Computed values

A neutral Sb vacancy in Nb8RhCo2Sb4 (I-42m) (30-atom cell, from the pure elements) was studied in GGA-PBEsol, where its formation energy equals 2.40 eV. Mo at the Ta position (MoTa) in NiTa (P4/nmm, tetragonal) (site fraction 1/16) was studied in OFR2 (remark: doubtful: it includes the strain energy of another functional's geometry), where its substitution energy equals 0.72 eV. Within HISS, Ga at the In position (GaIn) in InAu6 (P4/mmm, tetragonal) (site fraction 1/4) (remark: doubtful) is found to have a density of states within about 0.4 eV of the Fermi level of 0.257 states/eV per atom. a zinc blende BeO(110) slab (5.4 Å thin film) was studied in r²SCAN, where its electron affinity equals 1.19 eV. When BeO (P63mc) is measured, the electron affinity is 1.5 eV. Within HSEsol, a GeSi3(100) slab (P-4m2, tetragonal) (9.7-Å-thick slab passivated with hydrogen) is found to have an electron affinity of 3.36 eV. Within HSE, a MoW2Ta(110) slab (Fm-3m, cubic) (6.7 Å thin film) is found to have a calculated band gap of 0.00 eV. Within r²SCAN, Zn substituting for Si (8-fold site) in CaNi4Si6 (I-42m) (1 in 18) is found to have a density of states within about 0.4 eV of the Fermi level of 0.336 states/eV per atom. A (111) film of CmPd3 (roughly 7 angstroms thick) was studied in HSE (remark: not the ground state), where its density of states within about 0.2 eV of the Fermi level equals 0.223 states/eV per atom, its spin polarisation near the Fermi level equals 16.10 % and its largest spin moment on one atom equals 6.835 μB. A neutral Ga vacancy in Ba3Ga2Si2 (Immm) (35-atom cell, from the pure elements) was studied in PET-OMat-S (machine-learned potential), where its formation energy equals 1.48 eV. A sheet of CrSeBr (P3m1, trigonal) (1 monolayer) was studied in rVV10, where its largest spin moment on one atom equals 3.015 μB, its magnetocrystalline anisotropy (positive for an easy axis) equals -0.017 meV/atom, its magnetocrystalline anisotropy per area of the film (positive for an easy axis) equals -0.071 mJ/m² and its orbital moment of the most magnetic element equals 0.003 μB. Within GGA-PBEsol, the (100) surface of LaScPt2Zn (I-4m2) (6.1 Å film) is found to have a density of states within about 0.2 eV of the Fermi level of 0.643 states/eV per atom. The (0001) surface of Sr3CoC3N3 (P63/m) (8.0 Å film) was studied in GAM, where its work function equals 2.14 eV. Sn4Cu3PdSr2 (P-4m2, tetragonal) was studied in BLYP, where its density of states within about 0.4 eV of the Fermi level equals 0.441 states/eV per atom. Se at the Ti position (SeTi) in half-Heusler PtTiGe (F-43m, cubic) (site fraction 1/8) was studied in HSE (remark: doubtful: it includes the strain energy of another functional's geometry), where its substitution energy equals 3.40 eV. Pd at the Ti position (PdTi) in anatase TiO2 (I4_1/amd, tetragonal) (5.56% Pd-doped) was studied in WC, where its calculated widest gap near the Fermi level equals 1.645 eV and its calculated gap between filled and empty levels equals 1.645 eV. When undoped TiO2 (anatase, I41/amd) is measured, the band gap is 3.2 eV (bulk value). Ru2ZrHfLa4As4O4 (I-42m, tetragonal) was studied in PBEsol+DMFT, where its largest lasting moment of a d shell in the paramagnet equals 0.250 μB, its largest instantaneous moment of a d shell equals 1.538 μB and its mass enhancement of the quasiparticles equals 1.210. Within HSE12, the (11-20) surface of SrCa2Zn2Ga2 (R-3m) (9.0 Å film) is found to have a density of states within about 0.2 eV of the Fermi level of 0.233 states/eV per atom. Within PET-OMat-S (machine-learned potential), a neutral Mg vacancy (20-fold site) in Mg3Ag2Al7 (R-3m) (48-atom cell, from the pure elements) is found to have a formation energy of 0.84 eV. Within r2SCAN+rVV10, Al2Ga5InAs8 (C2, monoclinic) is found to have a formation energy of -0.46 eV per atom. Pd at the Cu position (PdCu) (site 2 of 2) in CuSr (P6_3/mmc, hexagonal) (site fraction 1/16) was studied in GGA-PBEsol, where its substitution energy equals -0.97 eV. Within GGA-PBEsol, Cd6S5Se (Cm) (remark: doubtful: it relaxed to a cell whose proportions differ from the given one's by over 8%) is found to have a calculated widest gap near the Fermi level of 0.867 eV and a calculated gap between filled and empty levels of 0.867 eV. The (001) surface of BaCuSnSb (Cmcm) (12.0 Å film) was studied in HSE, where its density of states within about 0.2 eV of the Fermi level equals 0.356 states/eV per atom. Within r²SCAN, a NiCoGe(110) slab (Pmc2_1, orthorhombic) (10.0 Å thin film) is found to have a magnetic moment of 0.46 μB per atom. Pb at the Sb position (PbSb) in Rh2BaSb (R-3m, rhombohedral) (site fraction 1/8) was studied in HSE, where its substitution energy equals 1.28 eV.